Simulation summary

- individual He atom on a defect-free, free-standing trigonal prismatic (1H) MoTe2 monolayer: rev-vdW-DF2 on r²SCAN+rVV10 geometries (remark: r2SCAN+rVV10 missed its lab check on the few such cases measured) adsorption energy (in its physisorption well, negative if bound) -0.020 eV, energy relative to the free gas (in its well within the opening) 3.39 eV
- polar orthorhombic hafnium dioxide in No. 29, substitutional Ta impurity at the Hf site adjacent to a substitutional Si impurity at the Hf site (Ta(Hf)–Si(Hf)), C1 geometry, q = -1: r²SCAN mean distance from Si to 2 O neighbours (for the defect's Si) 1.768 Å, net spin moment 0 μB
- reaction Cu(dmap)2* + H* → Cu(dmap)* + Hdmap* on Al-terminated θ-CuAl2(001), Hdmap: 1-dimethylamino-2-propanol, dmap: 1-dimethylamino-2-propoxide: optB88-vdW//rev-vdW-DF2 (remark: this method puts whole depositions too far uphill; a bond is so stretched that an adsorbate may be little more than its pieces) reaction energy (each species adsorbed separately) 0.46 eV
- MgZn7Se8 in F-43m, Sr on Zn's site, an ordered alloy, on the 4b site with 4 Se neighbours at a mean 2.47 Å: DD-RSH-CAM (remark: a charge may not be stable) transition level above valence band (+2/0) 0.18 eV, transition level below conduction band (+2/0) 3.02 eV
- Nb3/Co(0001), lowest-energy isomer identified, without surface reaction: RPBE (remark: the same calculation in r2SCAN+rVV10 missed its lab check) binding energy per atom against isolated adatoms (positive if bound) 0.14 eV, energy to detach one atom as an isolated adatom 0.47 eV, energy per atom relative to the bulk metal 1.00 eV, binding energy per atom against free atoms (positive if bound) 5.38 eV
- gas-phase dissociative ionization e⁻ + SbCl3(NMe3) → SbCl3 + NMe3⁺ + 2 e⁻: B2GP-PLYP-D3(BJ)//ωB97X-D3(BJ) (remark: not checked against measurements) thermochemical threshold energy at 0 K 8.39 eV
- 3C-carborundum in No. 216, substitutional Cu impurity at the Si site (Cu(Si)), 3C polytype, charge +1, spin 1, about C3v symmetry, nucleus: Cu with 4 C at 2.00 to 2.03 Å, part of the defect and with the most spin: HSE net spin on the atom (in its Voronoi cell) 0.397 electrons, net s spin on the atom (in its PAW sphere) -0.008 electrons, net p spin on the atom (in its PAW sphere) 0.073 electrons, net d spin on the atom (in its PAW sphere) 0.250 electrons
- cubic indium sesquioxide, substitutional Re impurity at the In site (Re(In)), In site, CN = 6 (O), d_avg = 2.19 Å, M = 0 μB (q = +4), 1 μB (q = +3): HSE mass-weighted displacement ΔQ between the charge states (+4/+3) 1.74 amu^½ Å, largest displacement of an atom between the charge states (+4/+3) 0.09 Å
- α-cristobalite SiO2(101) surface with 4.9 single silanol groups per nm², band of the bend of OH bonded to Hf (2 modes per cell) at the reacting site before the step Hf-O-H* + Hf(NMe2)4 → Hf-O-Hf(NMe2)3* + HNMe2 (earlier: HfCl4 binds at O-H and loses Cl as HCl, then H2O replaces the grafted group's Cl with OH, releasing HCl (three times)), cell area 1.6 nm²: GGA-PBEsol (remark: not checked against measurements; less sure, as it couples to atoms that were held) infrared intensity (per cell, field normal to the surface) 3.7 km/mol
- reaction Mo((CH3)3CN)2Cl2(g) + chd(g) → Mo(s) + C6H6(g) + 2 CH3C(CH2)CH3(g) + H2(g) + N2(g) + 2 HCl(g), chd: 1,3-cyclohexadiene: RPBE//rev-vdW-DF2 (remark: this method missed its lab check, putting depositions too far uphill) electronic reaction energy 1.86 eV, reaction free energy with each gas at 1 bar (200 °C) -2.14 eV, reaction free energy with each gas at 1 bar (300 °C) -2.84 eV, reaction free energy with each gas at 1 bar (400 °C) -3.55 eV
- a-Ga-Zn-O (cation ratio Ga:Zn = 1:2), O atom (bonded to 2 Ga and 1 Zn; 3.83 Å from the defect) at interstitial H (charge +1; as a hydroxyl; nearest metals Ga at 2.4 Å, Zn at 2.5 Å, Zn at 2.5 Å, Zn at 2.7 Å and Zn at 2.7 Å): HSE06 on r²SCAN geometries (remark: such values missed their lab check; a learned potential made the glass; includes a lasting rearrangement of the glass) quadrupole coupling C_Q of ¹⁷O 5.02 MHz
- TiSi2O6 in the amorphous state, one NO molecule, at the minimum-energy site of one simulation cell, centre 2.58 Å from the closest atom of the guest-free glass, closest contact N···Ti = 2.45 Å: PBE0-D3(BJ) on r²SCAN+rVV10 geometries (remark: not checked against measurements; a learned potential made the glass; the search can miss sites where the gas takes an electron or reacts) solution energy (from the free gas, negative if bound) -0.28 eV
- rutile germanium oxide, Cu hopping between interstitial positions, path: the lowest for long-range travel along one line, charge +1: HSE (remark: a rival form or path lies close; not checked against measurements) lowest principal value of the saddle's elastic dipole less the ground state's orientation average (positive if it expands the crystal) -2.4 eV, middle principal value of the saddle's elastic dipole less the ground state's orientation average (positive if it expands the crystal) 0.4 eV, highest principal value of the saddle's elastic dipole less the ground state's orientation average (positive if it expands the crystal) 6.6 eV
- BiSbTe3 in No. 10, substitutional I impurity at the Te site (I(Te)), ordered alloy, 2n site, 1 Sb + 2 Bi nearest neighbours at a mean 3.04 Å, elemental reservoirs: HSE (remark: an unsure finite-size correction; not checked against measurements) formation energy with Fermi level in mid gap -0.05 eV, most stable charge with Fermi level in mid gap 1 e, formation energy with Fermi level at valence band top (charge +1) -0.37 eV
- In/Zr(0001) (single adatom): r²SCAN+rVV10 (remark: this method missed its lab check on barriers; the slab's magnetism may be an artefact) hopping diffusion barrier in the easiest direction 0.110 eV
- a-In-Ga-O (cation ratio In:Ga = 3:1), O atom (bonded to 3 In at 2.06 to 2.11 Å), defect-free, melt-quenched sample 6: HSE06 on r²SCAN geometries (remark: such values missed their lab check; a learned potential made the glass) quadrupole coupling C_Q of ¹⁷O 4.92 MHz
- dissociation of adsorbed CH2C(O)CHC(O)O into adsorbed CHC(O)CHC(O)O and H on Pt(111): harmonic transition-state theory on rev-vdW-DF2 (remark: this method missed its lab check on barriers) log10 of the forward rate constant in s⁻¹ (200 °C) 3.9, log10 of the forward rate constant in s⁻¹ (300 °C) 5.5, log10 of the forward rate constant in s⁻¹ (400 °C) 6.6, log10 of the backward rate constant in s⁻¹ (300 °C, per site at unit coverages) 6.8
- BH3 on B/Ru(10-15) at an B precoverage of 11.8 atoms/nm², surface cell area 1.35 nm²: rev-vdW-DF2 (remark: this method missed its lab check on clean surfaces) adsorption energy (negative if bound) -2.73 eV, change in adsorption energy from the clean surface (positive if weaker) 0.18 eV
- hydrogen transfer to the surface (SiHCl3* → SiCl3* + H*) on Si-terminated CoSi2(111) with an initial Si adatom density of 16.1 nm⁻², surface cell area 1.12 nm²: harmonic transition-state theory on optB88-vdW//rev-vdW-DF2 (remark: the same calculation in rev-vdW-DF2 missed its lab check on clean surfaces' barriers; may be too fast, as any rise to the separated fragments isn't counted) log10 of the forward rate constant in s⁻¹ (200 °C) 5.8, log10 of the forward rate constant in s⁻¹ (300 °C) 7.0, log10 of the forward rate constant in s⁻¹ (400 °C) 7.8, log10 of the reaction probability per collision from the gas (300 °C) -5.2
- otherwise H-terminated InN(0001), reaction N2H4(g) + CH3* → N2H3* + CH4(g) (exchange with a surface group; the molecule's H atom bonds to the surface group's C atom, and the rest of the molecule stays on the surface) at a surface In atom, three out of four top-layer atoms carry H, as does an In next to the site, 1.30 nm² simulation cell: r²SCAN+rVV10 H-C distance at the transition state (a bond that the reaction forms) 1.33 Å, N-H distance at the transition state (a bond that the reaction breaks) 1.47 Å, In-C distance at the transition state (a bond that the reaction breaks) 2.39 Å, lower bound on the transition state's imaginary frequency 1175 cm-1
- Nb-N scission by HF at an oxidized Nb nitride surface (aqueous, cluster model NbO(OH)2-NHNbO(OH)2), 3 additional explicit water molecules, 1 M etchant, pathway in which the metal first binds the incoming group: ωB97M-V/SMD//B3LYP-D4 (remark: this method missed its lab check; includes the metal's uptake of water; the metal may hold too few waters; forms with a further bridge, which can be much lower, were left out) electronic energy of the reactant complex relative to the separated reactants -153.9 kJ/mol, electronic energy of the first transition state relative to the separated reactants (Nb-F forms) -126.5 kJ/mol, electronic energy of the first intermediate relative to the separated reactants (with the bond whole and a new group other than water on the metal) -135.3 kJ/mol, electronic energy of the second transition state relative to the separated reactants (H transfer) -132.6 kJ/mol, electronic energy of the second intermediate relative to the separated reactants (with the bond whole and a new group other than water on the metal) -191.6 kJ/mol, electronic energy of the third transition state relative to the separated reactants (Nb-N breaks and H transfer) -148.6 kJ/mol
- RuTi in Pm-3m, Sb migration by the vacancy mechanism, on Ru's site, paired with a vacancy of Ru: r²SCAN (remark: not checked against measurements; a structure wasn't relaxed in its final electronic state) solute-vacancy binding energy (positive if they attract) 0.40 eV
- gaseous Y(vinyl)3, name: trivinylyttrium: binary-encounter-Bethe (BEB) theory on Hartree-Fock orbitals with an ωB97M-V threshold (remark: not checked against measurements) total electron-impact ionization cross section at 10 eV 0.222 Å², total electron-impact ionization cross section at 12 eV 1.76 Å², total electron-impact ionization cross section at 15 eV 4.21 Å², total electron-impact ionization cross section at 20 eV 8.28 Å², total electron-impact ionization cross section at 30 eV 13.9 Å², total electron-impact ionization cross section at 50 eV 18.4 Å²
- dissociation of adsorbed NHN into adsorbed NH and N on Ir(100): RPBE//rev-vdW-DF2 activation barrier from the adsorbed reactant 0.50 eV